## titanium dichloride (TiCl₂) (space group #227)
r2SCAN+U+rVV10 results
largest altermagnetic splitting: 0.18 eV
mean altermagnetic splitting: 0.028 eV
lead of the best altermagnetic order over the best other: 1.2 meV per magnetic atom